Q: What does LAK on r2SCAN geometries give for a Zn atom (bonded to 4 O; 4.00 Å from the defect) at an O vacancy (charge +2; the missing O was bonded to 1 In, 1 Ga and 2 Zn; nearest metals Zn at 1.9 Å, Ga at 2.1 Å, Zn at 2.5 Å, In at 3.0 Å and Ga at 3.1 Å) in amorphous InGaZnO4 (a-InGaZnO4) (remark: such values missed their lab check; a learned potential made the glass)?
A: The quadrupole coupling C_Q of ⁶⁷Zn is 13.5 MHz.